Compound, Space group, Case, Method, Remark, ΔE_sub [eV]
B2 iron monosilicide, -, "Zn_Si center, 1/16 substitution", r²SCAN+rVV10, -, 0.60
Cu2HgGeS2Se2, Fmm2, "Zn substituting for Hg, 1 in 4", hybrid DFT (HSE06), -, -1.11
Ti2TeSe6, -, "Po_Te center in a sheet, 1/5 substitution", r²SCAN+D3(BJ), doubtful: it includes the strain energy of another functional's geometry, -0.17
monoclinic lanthanum oxyorthosilicate, -, "Nb_Si center, 1/4 substitution", DFT (r2SCAN), -, 2.60
Sr8RhAu2, C2/m, "Pt substituting for Au, 1 in 6", PET-MAD-S 1.6 (machine-learned potential), -, -0.34
tetragonal Pd5InSe, "P4/mmm, tetragonal", "Sn_In center, 1/4 substitution", DFT (r2SCAN), -, 0.30
trigonal nickel monoaluminide, "P-3m1, trigonal", "Ga_Al center (next to 9 Al and 3 Ni), 1/27 substitution", DFT (r2SCAN), doubtful, -0.58
Sr3Al2Si2, C2/m, "Sn substituting for Al, 1 in 10", DFT (r2SCAN), -, -0.20
tetragonal Al8Si, "I4/mmm, tetragonal", "Tl_Al center (next to 10 Al and 2 Si), 1/64 substitution", DFT (PBEsol), -, 1.27
orthorhombic PdTe4, "Pmna, orthorhombic", "Se_Te center (4-fold site), 1/32 substitution", optB88-vdW, doubtful: it includes the strain energy of another functional's geometry, 0.05
K3Ta2PbO9, P-3m1, "Y substituting for K (site 1 of 2), 1 in 6", MACE-MPA-0 (machine-learned potential), -, -6.47
orthorhombic Pd7CuP2, "Fmmm, orthorhombic", "Fe_Pd center (12-fold site), 1/21 substitution", r²SCAN+rVV10, doubtful: it includes the strain energy of another functional's geometry, 0.79